DFT results

gaseous SeF5, name: selenium pentafluoride / ωB97M-V//ωB97X-D3(BJ) / F 2p character of the excess-electron orbital in the relaxed anion: 65 % / Se 4s character of the excess-electron orbital in the relaxed anion: 19 % / Se 4p character of the excess-electron orbital in the relaxed anion: 14 % / root-mean-square (RMS) radius of the orbital occupied by the extra electron in the geometry-optimized anion: 1.8 angstrom